Calculated properties

Formula	Space group	System	Functional	Theoretical band gap [eV]
Mo7Ge	Pm-3, #200	-	r²SCAN	0.00
Na4Ca4AsP3	P-43m, #215	-	GW (G0W0 from PBE)	2.63
Sr3Ti2SnO9	P-3m1	-3.6% uniaxial strain along [11-20]	r²SCAN	2.92
ordered Sn0.2Si0.8C	I-4m2, #119	-	r2SCAN0	2.83
Sn2SiS3Se3	P3m1, #156	-	DD-r2SCANH	1.36
Au2AgGa	P4/mmm	on the lattice of Pd2AgGa	HSE06	0.00
RbNaLi2Se2	P4mm, #99	-	LDA	2.00
CaZrP2O8	C2/m, #12	-	RS-DDH	7.11
PdZn7	Fm-3m	-	HSE06	0.00
Sn2STe3	P-3m1	on the lattice of Mo2STe3	HSE06	0.00
Zr2ZnC	P63/mmc	-	optB86b-vdW	0.00
SrZrN2	P4/nmm, #129	-	r²SCAN	1.68